Calculated properties

BaPd2Au(11-20) surface [R-3m], 4.6 Å thick
functional: r2SCAN+SOC
surface energy: 1.0 J/m2

CaCuBi(110) surface [F-43m], 7.0 Å thick
functional: PET-MAD-S 1.6 (machine-learned potential)
surface energy: 0.8 J/m2